Task: estimate the ωB97M-V/SMD//B3LYP-D4 with no outer waters result for aqueous-phase [FeI(H2O)5]+ (octahedral environment, total spin 2).
Answer: Wiberg bond order of the Fe–I bond 0.28, WBI_min(Fe–OH2) 0.14 and highest Wiberg bond index (WBI) between Fe and a coordinated water molecule 0.16